Computed values

We ran PBEsol ΔSCF on r²SCAN+rVV10 geometries on a surface Ru atom (bonded to 9 Ru, and to N of the adsorbate; 1.2 Å below the adsorbate-free surface's top heavy atom; one of 2 alike) beside intact adsorbed 1,3-dimethylimidazol-2-ylidene on Ru(0001) slab with an ordered (2×2) overlayer of O adatoms in threefold hcp positions (¼ monolayer) (surface coverage 0.99 nm⁻²) (remark: its lab check passed, but had no case like this; a bond of the surface opens) and found that its Ru 3d5/2 BE (vs. EF, one-point calibration to experiment) is 279.98 eV and its ΔBE(Ru 3d5/2) vs. the substrate peak is -0.02 eV.